calcium nickel germanide (Ca<sub>3</sub>Ni<sub>2</sub>Ge<sub>8</sub>) (Cmmm, No. 65) by r2SCAN → states at the Fermi level per eV per atom of its element (Ca 3d) 0.20, states at the Fermi level per eV per atom of its element (Ni 3d) 0.38, states at the Fermi level per eV per atom of its element (Ge 4s) 0.057, states at the Fermi level per eV per atom of its element (Ge 4p) 0.25
Mg2Co3P (R-3m) by r2SCAN → states at the Fermi level per eV per atom of its element (Co 3d) 0.44, states at the Fermi level per eV per atom of its element (P 3p) 0.10
Ti<sub>4</sub>Fe<sub>2</sub>In<sub>5</sub> intermetallic (P2/m, No. 10) by r2SCAN → states at the Fermi level per eV per atom of its element (Ti 3d) 0.76, states at the Fermi level per eV per atom of its element (Fe 3d) 0.54, states at the Fermi level per eV per atom of its element (In 5s) 0.029, states at the Fermi level per eV per atom of its element (In 5p) 0.22
ordered Ta<sub>0.6875</sub>Nb<sub>0.3125</sub> (Pm, No. 6) by r2SCAN → states at the Fermi level per eV per atom of its element (Ta 5d) 1.10, states at the Fermi level per eV per atom of its element (Nb 4d) 1.06
La<sub>6</sub>ScZn<sub>2</sub> intermetallic (C2/m, No. 12) by r2SCAN → states at the Fermi level per eV per atom of its element (La 5d) 1.05, states at the Fermi level per eV per atom of its element (La 4f) 0.13, states at the Fermi level per eV per atom of its element (Sc 3d) 1.14, states at the Fermi level per eV per atom of its element (Zn 3d) 0.012
Hf<sub>2</sub>V<sub>3</sub>Fe intermetallic (P6<sub>3</sub>/mmc, No. 194) by r2SCAN → states at the Fermi level per eV per atom of its element (Hf 5d) 0.48, states at the Fermi level per eV per atom of its element (V 3d) 0.90, states at the Fermi level per eV per atom of its element (Fe 3d) 0.26
La<sub>4</sub>SnAsSe<sub>2</sub> (P2/m, No. 10) by r2SCAN+rVV10 → states at the Fermi level per eV per atom of its element (La 5d) 0.43, states at the Fermi level per eV per atom of its element (La 4f) 0.072, states at the Fermi level per eV per atom of its element (Sn 5s) 0.001, states at the Fermi level per eV per atom of its element (Sn 5p) 0.18, states at the Fermi level per eV per atom of its element (As 4s) 0.001, states at the Fermi level per eV per atom of its element (As 4p) 0.056
PdPt<sub>4</sub>Zn<sub>2</sub> intermetallic (R-3m, No. 166) by r2SCAN → states at the Fermi level per eV per atom of its element (Pd 4d) 1.03, states at the Fermi level per eV per atom of its element (Pt 5d) 0.60, states at the Fermi level per eV per atom of its element (Zn 3d) 0.007
La<sub>2</sub>Cu<sub>2</sub>Al intermetallic (C2/c, No. 15) by r2SCAN → states at the Fermi level per eV per atom of its element (La 5d) 1.01, states at the Fermi level per eV per atom of its element (La 4f) 0.10, states at the Fermi level per eV per atom of its element (Cu 3d) 0.087, states at the Fermi level per eV per atom of its element (Al 3p) 0.40
Ba2Pd6SbAs (R-3m) by r2SCAN → states at the Fermi level per eV per atom of its element (Ba 5d) 0.35, states at the Fermi level per eV per atom of its element (Pd 4d) 0.37, states at the Fermi level per eV per atom of its element (Sb 5s) 0.033, states at the Fermi level per eV per atom of its element (Sb 5p) 0.99, states at the Fermi level per eV per atom of its element (As 4s) 0.059, states at the Fermi level per eV per atom of its element (As 4p) 0.39
Al₂Co₂Fe₂IrNi (P4̄m2) by r2SCAN → states at the Fermi level per eV per atom of its element (Fe 3d) 0.39, states at the Fermi level per eV per atom of its element (Co 3d) 0.19, states at the Fermi level per eV per atom of its element (Ni 3d) 0.71, states at the Fermi level per eV per atom of its element (Ir 5d) 0.30, states at the Fermi level per eV per atom of its element (Al 3p) 0.21
rubidium telluride (RbTe<sub>6</sub>) (C2/c, No. 15) by r2SCAN+rVV10 → states at the Fermi level per eV per atom of its element (Te 5s) 0.008, states at the Fermi level per eV per atom of its element (Te 5p) 0.14